Crystal & Case & Method & Remark & Result \\
\hline
amorphous InGaZnO_x (In/Ga/Zn molar ratio 1/3/6) & O atom (bonded to 1 Ga and 2 Zn at 1.80 to 2.13 Å), quenched sample no. 2, free of defects & HSE06 on r2SCAN geometries & such values missed their lab check; a learned potential made the glass & ¹⁷O QCC (C_Q) 3.95 MHz \\
cleavage of bromine from surface-bound SiHBr₃, with SiHBr₂ and Br both staying adsorbed, on TaSi₂(10-12) terminated by silicon & - & optB88-vdW//rev-vdW-DF2 & the same calculation in rev-vdW-DF2 missed its lab check; a lower path, on which other bonds change too, may exist & forward activation barrier from the adsorbed reactant 0.41 eV; apparent activation energy relative to the gas-phase reactant -0.20 eV \\
the gas-phase dissociative electron attachment e⁻ + CrO2(OH)2 → CrO(OH)2 + O⁻ & - & B2GP-PLYP-D3(BJ)//ωB97X-D3(BJ) & not checked against measurements; the double hybrid and the other functionals disagree; spin-contaminated & 0 K thermochemical threshold energy 4.64 eV \\
the reaction 2 NiCp(NO)(g) + 10 Al(CH3)2Cl(g) → Ni2Al3(s) + 2 AlCp(g) + 5 Al(CH3)Cl2(g) + 2 HCN(g) + 2 CO(g) + 5 H2(g) + 11 CH3(g) & - & ωB97M(2) with measured sublimation enthalpies and rev-vdW-DF2's formation energy of the solid & the same calculation in ωB97M-V missed its lab check & Δ_rH(298 K) 20.47 eV \\
amorphous SiO₂ surface bearing 4.1 OH groups per nm² & full inhibitor layer of 3-hexyne (bound by hexyne + H* → C6H11*), 1.45 nm² surface unit cell, packing density 3.4 molecules/nm² & optB88-vdW//r2SCAN+rVV10 & r2SCAN+rVV10 missed its lab check on layers' densities and losses; one patch of a glass that a learned potential made; the layer with a gap isn't in its best packing; the slab has a lower form; this layer may not form & energy change on re-adsorption of the most loosely bound inhibitor molecule -1.67 eV \\
Ta(NH)Br₄* → TaBr₄* + NH* on the N-terminated ε-TaN(10-11) surface & - & optB88-vdW//rev-vdW-DF2 & this method puts whole depositions too far uphill & reaction energy with each species adsorbed separately -0.52 eV \\
short-circuited Pd/BaTiO₃/Pd heterostructure (tetragonal P4mm film, all layers (001)-oriented) & 16 cation planes thick, ending in TiO2 below and BaO above, fcc Pd strained to fit the film, abrupt single-domain model, polarized toward the top interface, reached by spontaneous reversal from the opposite polarity, planes counted from the interface that the polarization points away from & r2SCAN+rVV10 & not checked against measurements & out-of-plane polar cation–anion displacement in cation layer 7 0.15 Å; out-of-plane polar cation–anion displacement in cation layer 8 0.13 Å; out-of-plane polar cation–anion displacement in cation layer 9 0.15 Å; out-of-plane polar cation–anion displacement in cation layer 10 0.13 Å; out-of-plane polar cation–anion displacement in cation layer 11 0.15 Å; out-of-plane polar cation–anion displacement in cation layer 12 0.13 Å \\
Ru_3 on clean α-MoO₃(010) & lowest-energy geometry found, no chemical reaction with the support & rev-vdW-DF2 & the same calculation in r2SCAN+rVV10 missed its lab check & average adatom–adatom binding energy per atom of the cluster, isolated-adatom reference (positive = attractive) 0.77 eV; formation energy per atom with respect to bulk metal 2.19 eV; E_b/n relative to isolated gas-phase atoms (positive = bound) 4.97 eV \\
rutile TiO2 with 2 Ga for Ti and 1 O vacancy in 8 formula units & lowest arrangement found, (110) film at 0% biaxial strain, space group Cm, the ideal rutile cell's axes a ≤ b & r2SCAN+rVV10 & not checked against measurements; functionals disagree on whether it's polar; for one orientation of the dopants; the cell is polar, so this may be a frozen ferroelectric's response; undoped rutile TiO2 comes out much too soft; includes local shifts around the defects & ionic polarization P_ion (nominal charges) 11.9 μC cm⁻² \\
In2O3 (Ia-3) with Si on 3.12% of the In sites (9.5×10²⁰ cm⁻³) & periodic array of neutral dopants, site beside 6 O, at the undoped r2SCAN lattice, site symmetry -3, no spin-orbit coupling & DFT-r2SCAN & not checked against measurements & theoretical forbidden energy gap of the dopant-free host 1.647 eV \\
aqueous cleavage of the Al-N bond of [Al(OH)3-NH2]⁻ (a cluster model of AlN in an alkali) by F⁻ & pathway with the entering group first bound to the metal, at 1 M etchant with 3 more explicit waters & ωB97M-V/C-PCM//B3LYP-D4 & this method missed its lab check; continuum solvation is poor at so high a charge; includes the metal's uptake of water; the metal may hold too few waters & reactant-complex free energy at 25 °C, referenced to the free reactants -5.1 kJ mol⁻¹; relative Gibbs energy of TS1 (Al-F formation, 25 °C, separated reactants taken as zero) 48.1 kJ mol⁻¹; Gibbs free energy of the intermediate (bond intact, new non-water ligand on the metal) relative to the separated reactants at 25 °C -3.8 kJ mol⁻¹; Gibbs free energy of TS2 (Al–N bond cleavage) relative to the separated reactants at 25 °C 7.3 kJ mol⁻¹; G(product complex) − G(separated reactants) at 25 °C -12.2 kJ mol⁻¹ \\
gaseous Y(SH)3 & name: tris(sulfanyl)yttrium & ωB97M-V//ωB97X-D3(BJ) & - & ΔE_relax (cation, neutral geometry → cation geometry) -1.05 eV; E(anion, optimized) − E(anion, neutral geometry) -0.20 eV \\